PBEsol on r2SCAN geometries run on pristine Ge(100) in the p(2×2) buckled-dimer reconstruction after an uptake of 3.1 F atoms nm⁻², recoil ejection of GeF from the surface, kick along the outward normal to the group GeF as a whole, which has 3 Ge-Ge bonds to the surface and whose Ge lies 1.67 Å below the highest atom, 1.28 nm² cell at 0 K (remark: the same calculation in r2SCAN missed its lab check on differences between elements' cohesive energies) finished: ΔE for removal of neutral GeF to infinity (all atoms frozen) = 4.40 eV